Calculated properties

| Crystal | Symmetry | Case | Functional | Result |
|---|---|---|---|---|
| Li3CrO4 | P2/c | - | r²SCAN+U, harmonic | softest zone-centre optic mode frequency (r²SCAN+U, negative when imaginary) -474 cm-1; highest zone-centre mode frequency from r²SCAN+U, neglecting LO–TO splitting 793 cm-1; r2SCAN+U frequency of the lowest cell-doubling zone-boundary phonon (imaginary modes listed as negative) -484 cm-1; imaginary soft-mode frequency from r2SCAN with a Hubbard U correction (most negative value, 0 if none) -484 cm-1; highest r2SCAN+U phonon frequency 813 cm-1 |
| Ge2O3Te | Ima2, #46 | - | DFT (r2SCAN) | density 3.98 g/cc; formation energy ΔEcp relative to the most competing phases 113 meV per atom; cohesive energy 4.35 eV/atom |
| Tl2Cu2HfS4 | C2/m | temperature: 300 | Boltzmann equation in PET-MAD, on a structure that the potential relaxed and DFT didn't | relative coherence contribution to the lattice thermal conductivity at room temperature (BTE, machine-learned potential) 23 %; four-phonon scattering fraction for heat-carrying phonons at room temperature (BTE, MLIP) 20 %; phonon mean free path at which the normalized cumulative κL reaches 0.5 (BTE with an MLFF, T = 300 K) 4.4 nm |
| Cd2HgLi3Sb3 | I-4m2, #119 | temperature: 600 | self-consistent phonons (a learned potential corrected by r²SCAN, on DFT's structure as the potential relaxed it when warm) | lowest static phonon frequency in the supercell at 600 K (SCPH, r2SCAN-corrected potential) 15 cm-1; static frequency of the softest cell-doubling mode at 600 K (SCPH, r2SCAN-corrected potential) 23 cm-1; static frequency of the lowest Γ-point optical phonon at 600 K from SCPH with an r2SCAN-corrected potential 29 cm-1; static frequency of the softest zone-centre optic mode, when that mode is polar, from SCPH at 600 K using an r²SCAN-corrected interatomic potential 29 cm-1; anharmonicity measure σ at 600 K from SCPH with an r2SCAN-corrected potential 0.47; SCPH volume V at T = 600 K with an interatomic potential corrected to the r2SCAN level 25.83 Å³ per atom |